Calculated properties

Ca-substituted perovskite BaTiO₃ (3 Ca on Ba sites per 8 formula units), one SQS realization, cell and positions fully optimized at 0 GPa, Pmm2, axes a_pc ≤ b_pc ≤ c_pc | LDA (remark: the same calculation in PBEsol on the r2SCAN+rVV10 structure missed its lab check) | high-frequency dielectric constant along a 6.26 | high-frequency dielectric constant along b 6.27 | optical dielectric constant along the c axis 5.65
perovskite-phase BaZrO₃, (001) film at +2% biaxial strain, space group Fmmm, pseudocubic axes a ≤ b | PBEsol on r²SCAN+rVV10 geometries (remark: this method missed its lab check) | high-frequency dielectric constant along a 4.94 | high-frequency dielectric constant along b 4.92 | optical dielectric constant along the c axis 4.96
8-formula-unit anatase TiO₂ cell containing 2 La_Ti and 2 F_O, lowest-energy configuration in the search, zero-stress geometry, symmetry P1̄, a ≤ b along the parent anatase axes | PBEsol on r²SCAN+rVV10 geometries (remark: this method missed its lab check; the anatase cell is partly reconstructed) | high-frequency dielectric constant along a 5.08 | high-frequency dielectric constant along b 5.61 | optical dielectric constant along the c axis 5.38
indium-doped TiO₂ anatase with interstitial lithium (2 In in place of Ti and 2 Li_int in 8 formula units), lowest-energy config. found, stress σ = 0, s.g. P1, ideal anatase axes a ≤ b | LDA (remark: the same calculation in PBEsol on the r2SCAN+rVV10 structure missed its lab check) | high-frequency dielectric constant along a 5.61 | high-frequency dielectric constant along b 5.56 | optical dielectric constant along the c axis 5.32
nitrogen-doped TiO₂ anatase with interstitial hydrogen (1 N in place of O and 1 H_int in 16 formula units), most stable configuration found, fully relaxed, Pm symmetry, ideal anatase axes, a ≤ b | PBEsol on r²SCAN+rVV10 geometries (remark: this method missed its lab check) | high-frequency dielectric constant along a 6.91 | high-frequency dielectric constant along b 7.00 | optical dielectric constant along the c axis 6.31
(La, Al) co-substituted perovskite SrTiO₃ (1 La on Sr sites and 1 Al on Ti sites per 4 formula units), lowest-energy arrangement identified, (001) epitaxial film, biaxial misfit strain -1%, P2, a_pc ≤ b_pc | PBEsol (remark: the same calculation in PBEsol on the r2SCAN+rVV10 structure missed its lab check; for one orientation of the dopants) | high-frequency dielectric constant along a 5.64 | high-frequency dielectric constant along b 5.78 | optical dielectric constant along the c axis 5.70
SrTiO₃–BaZrO₃ perovskite superlattice with (001) orientation, 3 and 1 cation planes in turn, stress-free, space group Pc, pseudocubic axes a ≤ b | LDA (remark: the same calculation in PBEsol on the r2SCAN+rVV10 structure missed its lab check) | high-frequency dielectric constant along a 5.63 | high-frequency dielectric constant along b 5.63 | optical dielectric constant along the c axis 5.81
perovskite-phase PbTiO₃, P4mm phase, no external stress, a ≤ b ≤ c in pseudocubic notation | r²SCAN+rVV10 (remark: not checked against measurements; functionals give different forms of the perovskite cell; from finite fields, so perhaps 2-3% low) | high-frequency dielectric constant along a 6.48 | high-frequency dielectric constant along b 6.48 | optical dielectric constant along the c axis 6.08
rutile polymorph of TiO₂, (111) film of C2/c symmetry, in-plane lattice interpolated 25% of the way from unstrained to SnO₂, rutile prototype axes a ≤ b | LDA (remark: the same calculation in PBEsol on the r2SCAN+rVV10 structure missed its lab check; its symmetry isn't settled) | high-frequency dielectric constant along a 7.36 | high-frequency dielectric constant along b 7.36 | optical dielectric constant along the c axis 8.94
anatase TiO2 with 1 Mg for Ti and 2 F for O in 16 formula units, lowest arrangement found, stress-free, space group C2, the ideal anatase cell's axes a ≤ b | PBEsol on r²SCAN+rVV10 geometries (remark: this method missed its lab check) | high-frequency dielectric constant along a 6.37 | high-frequency dielectric constant along b 6.37 | optical dielectric constant along the c axis 5.75
rutile TiO₂ with 2 Dy_Ti and 1 V_O per 8-f.u. cell, lowest-energy ordering found, stress-free Imm2 structure, ideal rutile setting with a ≤ b | PBEsol (remark: the same calculation in PBEsol on the r2SCAN+rVV10 structure missed its lab check) | high-frequency dielectric constant along a 5.34 | high-frequency dielectric constant along b 5.34 | optical dielectric constant along the c axis 5.93
anatase TiO₂ with 1 Ti replaced by Sn in a supercell of 8 formula units, (101) film, 0% epitaxial strain, P4̄2m phase, ideal anatase axes | PBEsol (remark: the same calculation in PBEsol on the r2SCAN+rVV10 structure missed its lab check) | high-frequency dielectric constant along a 6.38 | high-frequency dielectric constant along b 6.38 | optical dielectric constant along the c axis 5.94
Ruddlesden-Popper Sr₂TiO₄ with 2 La_Sr + 2 Al_Ti in a supercell of 4 formula units, lowest arrangement found, stress-free, space group Pmma, the ideal Ruddlesden-Popper cell's axes a ≤ b | PBEsol on r²SCAN+rVV10 geometries (remark: this method missed its lab check) | high-frequency dielectric constant along a 4.58 | high-frequency dielectric constant along b 4.58 | optical dielectric constant along the c axis 4.57
anatase TiO2 with 1 Y for Ti and 1 V for Ti in 8 formula units, lowest arrangement found, stress-free, space group Cm, the ideal anatase cell's axes a ≤ b | PBEsol (remark: the same calculation in PBEsol on the r2SCAN+rVV10 structure missed its lab check; functionals give different space groups) | high-frequency dielectric constant along a 6.56 | high-frequency dielectric constant along b 6.21 | optical dielectric constant along the c axis 5.47
perovskite-phase SrTiO₃ with 2 neodymium substituted for strontium and 1 strontium vacancy for every 4 formula units, stress-free monoclinic Cm phase, most stable ordering found, pseudocubic frame with a ≤ b ≤ c | PBEsol on r²SCAN+rVV10 geometries (remark: this method missed its lab check) | high-frequency dielectric constant along a 6.38 | high-frequency dielectric constant along b 6.34 | optical dielectric constant along the c axis 6.29
anatase TiO₂ with 1 Ti replaced by Ce in a supercell of 8 formula units, stress-free, space group Cm, the ideal anatase cell's axes a ≤ b | PBEsol (remark: the same calculation in PBEsol on the r2SCAN+rVV10 structure missed its lab check; functionals give different space groups) | high-frequency dielectric constant along a 6.78 | high-frequency dielectric constant along b 6.49 | optical dielectric constant along the c axis 6.10